Task: estimate the r2SCAN meta-GGA result for Cs2Ca9S9BrCl (P4/mmm).
Answer: bulk modulus 35 GPa